First-principles data

Compound  Case  Method  Remark  Free energy ΔG of the reaction intermediate referenced to infinitely separated reactants (adduct, 25 °C) [kJ/mol]
the aqueous cleavage of the Si-O bond of Si-OH at a corner of the cube Si8O12, whose other corners bear H (a cluster model of SiO2) by water (helped by H3PO4)  3 further explicit waters, etchant at 1 mol/L, associative path  LC-ωPBE-D3(BJ)/SMD//B3LYP-D4  this method missed its lab check; a structure keeps a stray imaginary mode  58.6